DFT results

Crystal; Symmetry; Method; Result
ThLa2S5; Pnma, no. 62; r2SCAN meta-GGA; "C44 43.6 GPa; C55 35.9 GPa; C66 40.9 GPa"
Zn5Rh6V; Cmmm, no. 65; r2SCAN meta-GGA; ΔH_f -0.51 eV/atom
Ir2Rb3H9; P63/mmc, no. 194; r2SCAN meta-GGA; "mean net atomic charge of Rb from Bader analysis 0.83 e; mean net atomic charge of Ir from Bader analysis 0.13 e; mean net atomic charge of H from Bader analysis -0.31 e"
Ti3O5; Cmc21; r2SCAN+U; "dE_g/dP -14.9 meV/GPa; calculated band-gap deformation potential dE_g/d ln V 2.65 eV; calculated hydrostatic deformation potential of the lowest direct gap (dE/d ln V) 2.55 eV; volume scaling exponent of the magnetic moment 0.27; bulk modulus 178 GPa"
Ga3ZrLa; Cmcm, no. 63; r2SCAN meta-GGA; "abs(C_Q) for Zr 24.5 MHz; maximum zirconium nuclear quadrupole resonance (NQR) frequency 7.33 MHz"
VNaF6; C2/m, no. 12; r2SCAN meta-GGA; "n(V 3d) per atom summed over filled states 2.6; occupied V 3d band centre relative to the VBM -3.17 eV; n(F 2p) per atom summed over filled states 5.5; occupied F 2p band centre relative to the VBM -1.44 eV"
EuAg2Zn3; P6/mmm; r2SCAN meta-GGA; "Eu-5d N(E_F) per eV per Eu atom 0.96; Eu-4f N(E_F) per eV per Eu atom 0.77; Ag-4d N(E_F) per eV per Ag atom 0.045; Zn-3d N(E_F) per eV per Zn atom 0.007"
C19H14Cl2N2O; P-1, no. 2; r2SCAN+rVV10; "d_NN(H–N) 1.01 Å; d_NN(H–O) 1.06 Å; d_NN(C–H) 1.08 Å; d_NN(C–N) 1.31 Å; d_NN(C–O) 1.33 Å; minimum C–C interatomic distance 1.38 Å"